First-principles data

Calculations on the point defect Te_P in Cu3PSe4 (Pmn21) (1 in 4) with r²SCAN yield a lattice constant a of 7.777 Å, a lattice constant b of 6.732 Å, a lattice constant c of 6.442 Å, a mean distance from the doped site to its 4 nearest neighbours of 2.670 Å and a change in volume per atom of 3.323 %.
Calculations on magnesium tin oxide (MgSn7O8) (Amm2) with rev-vdW-DF2 yield a formation energy of -1.6 eV/atom.